{"formula": "isolated neutral O–Xe atom pair", "case": "lowest electronic state found, the interaction energy over the bare nuclei's repulsion", "xc": "scalar-relativistic r2SCAN", "remark": "not checked against measurements", "Coulomb screening factor for atoms 1.8 Å apart": 0.000137, "Coulomb screening factor for atoms 2 Å apart": 0.000139, "Coulomb screening factor for atoms 2.2 Å apart": 0.000154, "Coulomb screening factor for atoms 2.4 Å apart": 4.91e-05, "Coulomb screening factor for atoms 2.6 Å apart": -7.73e-07, "Coulomb screening factor for atoms 2.8 Å apart": -2.06e-05}
{"formula": "Sc5Pd4Si6", "sg": "Immm, no. 71", "case": "r2SCAN structure, axes a < b < c", "xc": "r2SCAN + Boltzmann transport with a constant relaxation time", "remark": "this method missed its lab check on Hall coefficients for a constant mean free path; so anisotropic that a polycrystal's value can lie far from the mean", "ordinary Hall effect (OHE) coefficient in a weak a-axis magnetic field at 295 K (negative for electrons) [×10⁻¹⁰ m³/C]": -10.1, "ordinary Hall coefficient for B ∥ b and ωcτ ≪ 1 at 295 K (RH < 0 for electrons) [×10⁻¹⁰ m³/C]": 13.5, "ordinary weak-field Hall coefficient at 295 K with the field along the c axis (negative for electron-like carriers) [×10⁻¹⁰ m³/C]": 17.4, "direction-averaged ordinary low-field Hall coefficient RH at 295 K (negative for electrons) [×10⁻¹⁰ m³/C]": 6.90}
{"formula": "a Si vacancy near the interface of HfO2 on Si(001)", "case": "3.1 Å into the Si from interface 1, the upper (001) face of Si against HfO2, at a site bonded to 4 Si", "xc": "TASK", "remark": "one site in one model; a metastable level in HSE06; the same calculation in HSE06 missed its lab check", "-1/-2 trap level above the silicon valence band edge [eV]": 0.79}
{"formula": "o-hafnium oxide", "sg": "Pca21, no. 29", "case": "La incorporated on the Hf sublattice, in the growth that favours it most, with chemical potentials relative to the elements of -8.14 eV for La and -9.15 eV for Hf", "xc": "r2SCAN with HSE06 band edges", "remark": "not checked against measurements", "E_f(q = +1, EF = E_VBM) [eV]": 2.99, "E_f(q = -1, EF = E_VBM) [eV]": 3.84, "formation energy for EF in the middle of the band gap [eV]": 0.80}
{"formula": "gas-phase dissociation Ti(NEt2) → Ti + NEt2", "xc": "PBE0-D3(BJ)//ωB97X-D3(BJ)", "remark": "not checked against measurements; a ground state's spin is unsure", "bond dissociation energy at 0 K [eV]": 3.08}
{"formula": "amorphous Si3N4 with 4.3 NH2 and 4.3 NH per nm²", "case": "reaction [C6H5S]* + Ru(tmm)(CO)3 → [C6H5S]Ru(tmm)(CO)2* + CO (Ru(tmm)(CO)3 = tricarbonyl(trimethylenemethane)ruthenium) at a full inhibitor layer of benzenethiol (bound by PhSH + NH2* → C6H5S* + NH3; 3.4 per nm²), 1.16 nm² cell", "xc": "optB88-vdW//r2SCAN+rVV10", "remark": "not checked against measurements; a higher saddle may lie on the way; an unconfirmed saddle; its edge-sharing tetrahedra may be unusually reactive; one patch of a glass that a learned potential made; the slab has a lower form", "ΔETS (vs. separated reactants) [eV]": 2.38, "activation energy Ea referenced to the adsorbed state [eV]": 3.02}
{"formula": "zinc-blende AlAs", "sg": "F-43m", "case": "C on Al's site, charge +1, no free-carrier scattering", "xc": "HSE06 (partly with r2SCAN force constants) + T-matrix and Boltzmann transport", "remark": "the same calculation in r2SCAN missed its lab check on dopants that give free carriers; the defect's scattering is probably a little low", "defect concentration at which κ_latt(300 K) is 10% below its defect-free value [cm^-3]": 5.4e+18, "defect concentration at which κ_latt(300 K) is 50% below its defect-free value [cm^-3]": 9.1e+19}
{"formula": "a-InGaZnO (In:Ga:Zn = 10:1:1)", "case": "O atom (bonded to 3 In; to 4 In without the defect; 3.72 Å from the defect) at interstitial H (charge -1; as a hydroxyl; nearest metals In at 2.6 Å, Ga at 2.7 Å, In at 2.7 Å, In at 3.1 Å and Zn at 3.2 Å)", "xc": "r2SCAN", "remark": "such values missed their lab check; a learned potential made the glass; metals trap two of the electrons, and in HSE06 such forms are almost never as stable as charge +1; includes a lasting rearrangement of the glass; the sign means little, as η is near 1", "¹⁷O QCC (C_Q) [MHz]": 4.40, "electric field gradient asymmetry parameter": 0.98}
{"formula": "gaseous (tert-butylimido)tris(ethylmethylamido)tantalum (Ta(NtBu)(NEtMe)3)", "case": "Ta atom (bonded to 4 N), isolated molecule", "xc": "r2SCAN on r2SCAN+rVV10 geometries", "ground-state QTAIM charge of Ta [e]": 2.41, "Bader charge on core-ionised Ta, counting the hole's positive charge [e]": 2.17}
{"formula": "amorphous In-Ga-Zn oxide (In:Ga:Zn = 2:1:3)", "case": "O atom (bonded to 3 In and 1 Zn; 3.10 Å from the defect) at an O vacancy (charge 0; the missing O was bonded to 1 In, 1 Ga and 2 Zn; nearest metals Ga at 1.7 Å, In at 1.9 Å, Zn at 2.0 Å, Zn at 2.6 Å and Ga at 2.8 Å)", "xc": "r2SCAN", "remark": "not checked against measurements; a learned potential made the glass; it may ionize in a larger cell; with the core hole its sign may differ", "O 1s binding energy shift in the initial-state approximation, relative to the O mean in the pristine film [eV]": -0.18, "O 1s BE shift (initial state only, same atom, defective minus pristine) [eV]": -0.05}
{"formula": "monoclinic gallium oxide", "case": "pair made of an O self-interstitial and an interstitial H atom, charge +1, at a 3-fold site of O, C1 symmetry, local vibrational mode: the 2nd highest of 4, a bend or wag of H across its bond to O", "xc": "RPBE at r2SCAN's lattice", "harmonic mode frequency ω (80-site supercell, Brillouin zone sampled at one point) [1/cm]": 1295}
{"formula": "Cu2O(100) with 5.6 bridging OH per nm² (a model of copper's native oxide)", "case": "reaction [C2H5O]* + Hf(NMe2)4 → NMe2* + [C2H5O]Hf(NMe2)3 (Hf(NMe2)4 = tetrakis(dimethylamido)hafnium) at a full inhibitor layer of ethanol (bound by EtOH + OH* → C2H5O* + H2O; 5.6 per nm²), 1.43 nm² cell, gas at 10 Pa", "xc": "transition-state theory on rev-vdW-DF2//r2SCAN+rVV10", "remark": "not checked against measurements; a higher saddle may lie on the way; from a constrained structure, not a true saddle; in the adsorbed product the ligand only bridges to the surface; with estimated vibrations", "log10 of net reaction events per site per second at 150 °C, disregarding competing reactions": -27.8, "log10 of net reaction events per site per second at 250 °C, disregarding competing reactions": -23.5, "log10 of net reaction events per site per second at 350 °C, disregarding competing reactions": -20.6}
{"formula": "O at the Se site of monolayer SnSe in its puckered, phosphorene-type phase (free-standing)", "xc": "rev-vdW-DF2", "remark": "an unsure charge correction; such values missed their lab check", "(2+/0) level relative to the valence band maximum [eV]": -0.50, "(2+/0) level's depth below the conduction band minimum [eV]": 1.51, "vacuum-aligned ε(+2/0) [eV]": -5.03}
{"formula": "single He atom on a pristine freestanding 1H-MoS2 monolayer", "xc": "RPBE-D3(0) on r2SCAN+rVV10 geometries", "remark": "r2SCAN+rVV10 missed its lab check on the few such cases measured; partly strain, at r2SCAN+rVV10's lattice constant", "permeation TS energy (gas-phase reference) [eV]": 5.52, "penetration barrier relative to the physisorption minimum [eV]": 5.54}
{"formula": "Si dangling bond (backed by two O and one Si) with added H near the interface of SiO2 on Si(001) (model 2)", "case": "0.9 Å into the amorphous SiO2 from interface 1", "xc": "r2SCAN", "remark": "one site in one model; the defect moves or rebonds away from this site; a lower structure may be missing; the same calculation in HSE06 missed its lab check", "binding energy relative to an isolated H atom with the Fermi level at the Si valence band maximum (positive = bound) [eV]": 2.23, "H binding energy with respect to the isolated atom, Fermi energy at the centre of the Si band gap (positive if binding is favourable) [eV]": 2.60, "hydrogen binding energy referenced to the free atom for a Fermi level at the silicon conduction band edge (positive when bound) [eV]": 2.98}
{"formula": "[GeF3(OH)3]2- + HF = [GeF4(OH)2]2- + H2O (aqueous)", "xc": "r2SCAN-D4/SMD//B3LYP-D4 with 12 explicit outer waters", "remark": "not checked against measurements, and ωB97M-V/SMD's mean absolute error on binding constants is 1.8 log units", "log_10 K (25 °C)": 4.3}
{"formula": "hydrogen interstitial (H_i) in a-In-Ga-Zn-O with In:Ga:Zn = 2:2:1", "case": "charge -1, with H bonded to Ga at 1.75 Å, Zn at 1.85 Å, In at 2.04 Å, and 2.40 Å from the nearest O", "xc": "r2SCAN", "remark": "a learned potential made the glass; this method's wavenumbers just missed their lab check", "maximum harmonic vibrational wavenumber of H [1/cm]": 1342, "Bader net charge on hydrogen [e]": -0.48}
{"formula": "hydroxylated bixbyite Y2O3(111), with 3.1 bridging OH per nm², after adsorbing 4.1 HF per nm²", "case": "reaction HF(g) → HF(surface, split or whole), 1.94 nm² cell", "xc": "rev-vdW-DF2//r2SCAN+rVV10", "remark": "not checked against measurements", "mean ΔE_rxn from zero up to this coverage [eV]": -2.06, "average reaction energy from 3.1 per nm² to this coverage [eV]": -1.94}
{"formula": "one Cd atom on free-standing monolayer h-BN with a six-atom hole (one ring)", "xc": "RPBE on r2SCAN+rVV10 geometries", "remark": "the same calculation in r2SCAN+rVV10 missed its lab check", "maximum binding energy over all sites, relative to the free atom (positive = bound) [eV]": 1.49, "energy of the lowest-energy site referenced to the adatom on the pristine sheet [eV]": -1.61}
{"formula": "an adlayer of HCOO on Rh(111)", "case": "1.01 nm² cell", "xc": "rev-vdW-DF2", "remark": "at best metastable in rev-vdW-DF2; a forced packing, past saturation", "mean formation energy per adsorbate at 10.9 per nm², referenced to H2O(g), CH4(g) and H2(g) [eV]": 2.22, "mean formation energy per adsorbate at 11.9 per nm², referenced to H2O(g), CH4(g) and H2(g) [eV]": 2.63}
{"formula": "dissociation of CrO2I2 into CrOI2 and O in the gas phase", "xc": "CCSD(T)//ωB97X-D3(BJ)", "remark": "not checked against measurements; some of this molecule's thresholds have a large triples correction; spin-contaminated", "bond dissociation energy at 0 K [eV]": 4.69}
{"formula": "gaseous RuCpEt⁺", "case": "doublet, cation of: (cyclopentadienyl)(ethyl)ruthenium", "xc": "ωB97X-D3(BJ)", "minimum center–ligand bond length r(Ru–C) [Å]": 2.024, "largest Ru–C separation between centre and ligand [Å]": 2.289, "∠(C–Ru–Cp_cent) [degrees]": 127}
{"formula": "aluminum nitride", "sg": "P63mc, no. 186", "case": "ordered alloy with C substituting for 1 of 8 Al atoms, wurtzite structure, neutral Al7CN8 cell of symmetry P3m1, in tension along [0001], other stresses relaxed", "xc": "r2SCAN", "remark": "run without spin, though a magnetic state lies lower at the highest stress; past the peak, where the crystal may have given way", "interatomic distance of the most elongated C-N neighbor pair at 8.8% strain in tension [Å]": 2.441}
{"formula": "bare NiAl(110)", "case": "surface Al atom (bonded to 6 Ni and 2 Al, and to C and Al of the adsorbate; 0.3 Å above the adsorbate-free surface's top heavy atom) beside intact adsorbed AlEt3, coverage 1.08 per nm²", "xc": "RPBE ΔSCF on r2SCAN+rVV10 geometries", "remark": "its lab check passed, but had no case like this", "Al 2p3/2 CLS relative to the substrate component [eV]": 0.20}